Calculated properties

1. additional aluminum atom in the amorphous Ru46W28N26 matrix, optimized from starting points in the largest free-volume pockets, avg. over sites: PBEsol on r²SCAN geometries (remark: not checked against measurements; a learned potential made the glass; the glass settled further at some sites) incorporation energy with respect to bulk Al -0.68 eV
2. amorphous SiO2 with 4.1 OH per 100 Å² of surface, reaction Ru(cymene)(chd) → Ru(cymene)* + chd (with further changes of bonds; Ru(cymene)(chd) = (1,3-cyclohexadiene)(p-cymene)ruthenium), in-plane cell area 1.45 nm²: HSE06-D3(BJ)//r²SCAN+rVV10 (remark: r2SCAN+rVV10 missed its lab check on barriers; a lower path may exist; one patch of a glass that a learned potential made; other bonds change too; the products lie above the transition state; the saddle may be that of another motion; the slab has a lower form) activation energy Ea referenced to the adsorbed state 1.93 eV, ETS − E(separated reactants) 0.56 eV
3. a single Mo adatom at a close-packed step of fcc Co(100): RPBE (remark: the adatom is metastable, as it's lower once it enters or rearranges the surface) step attachment energy at the ascending step edge, relative to the terrace (negative if bound to the step) -0.388 eV
4. diamond(100)(2×1) + 23.7 F/nm², adsorbed on the bare symmetric-dimer surface, 1.01 nm² slab cell: rev-vdW-DF2//r²SCAN+rVV10 (remark: a rebuilt layer, which a real surface needn't reach; r2SCAN+rVV10 missed its lab check on level shifts; r2SCAN+rVV10's magnetism here may be an artefact) ΔV_vac relative to the unmodified surface, referenced to the bulk-like potential in the slab interior 1.59 eV
5. extra lead atom in porous organosilicate glass (SiCOH) with a 2:3 methyl-to-Si ratio, lowest-energy site per supercell, averaged over supercells: r²SCAN+rVV10 on r²SCAN geometries (remark: not checked against measurements; the glass is a bond-switching model) double donor level (+2/+1) above Ev 1.72 eV, donor level (+1/0) above Ev 3.45 eV
6. interstitial O at the asymmetric 33.6° grain boundary (-2 -13 5)/(-3 -3 2) (Σ33) in bcc Mo, site ranked 76 of 90 from the most stable by a learned potential, 0.72 solute atoms per nm²: RPBE (remark: not checked against measurements) segregation energy relative to the most stable bulk Mo site (negative = bound) -0.51 eV
7. dissociation of adsorbed SiHCH3 into SiCH3* and H* on Si-terminated t-MoSi2(112) (tetragonal): rev-vdW-DF2 (remark: not checked against measurements; the surface itself rearranges) reaction energy with each species adsorbed separately -0.26 eV
8. β-Si3N4 (0001) surface with NH2 and NH densities of 6.0 and 6.0 nm⁻², respectively, reaction N-H* + N-SiH2(NEt2)* → (N)2SiH2* + HNEt2 (later ligand exchange; following N-H* + SiH2(NEt2)2 → N-SiH2(NEt2)* + HNEt2; the grafted Si is bonded to one NH of the surface), in-plane supercell area 1.50 nm²: ωB97M-V//r²SCAN+rVV10 (remark: not checked against measurements) ΔE to the non-interacting products (reaction energy) 0.66 eV, energy change of reaction up to the adsorbed products 0.24 eV, energy required to desorb the gaseous product 0.42 eV
9. cobalt disilicide (CoSi2) (#225), complex of one Si atom on an Co site and one Co vacancy: r2SCAN (remark: not checked against measurements) binding energy Eb for Co vacancy and Si on Co's site (positive if bound) -0.20 eV
10. loss of one H atom from adsorbed AlHF to the surface, forming AlF* and H*, on Al-terminated RuAl(100): rev-vdW-DF2 (remark: this method missed its lab check) activation energy from the adsorbed reactant 0.78 eV
11. carbon-bridged OSG (SiCOH) with bridging CH2:O = 1:3 (model Si32C16O48H32), reaction Si-C + H2O → Si-OH + H-C of one molecule with one Si-C bond, site selected as typical, Si–C distance 1.86 Å, first shell of 2 O and 2 C for the attacked Si, 2 H and 2 Si for the leaving C, Si–C–neighbor angles 108°, 110°, 118°: rev-vdW-DF2 on r²SCAN+rVV10 geometries (remark: not checked against measurements; the glass is a bond-switching model) relative energy ΔE of the reactant complex (free gas + empty glass = 0) -0.50 eV
12. one Pt atom filling a single Co vacancy 0.9 Å beneath the Co/Si-terminated (100) facet of CoSi: rev-vdW-DF2 (remark: this method missed its lab check on pure metals) solute segregation energy (zero at the corresponding site 4.3 Å deep, negative where this site is more stable) -0.75 eV